Simulation summary

| crystal | symmetry | method | remark | lowest direct exciton binding energy [eV] | lowest dipole-allowed exciton energy [eV] | refractive index n at 589 nm with electron-hole interaction | experiment |
|---|---|---|---|---|---|---|---|
| NaLa₂NbO₆ | R3 | G0W0+BSE | doubtful | 1.072 | 5.070 | 2.106 | - |
| hcp argon | P6₃/mmc | G0W0+BSE | - | 2.469 | 11.13 | 1.316 | Ar (fcc, Fm-3m): exciton binding energy = 2.36 eV (Wannier series Rydberg from n>1 states; n=1 exciton deviates, exciton series spectra); Ar (solid, Fm-3m): refractive index = 1.29 (at 488 nm, 60 K) |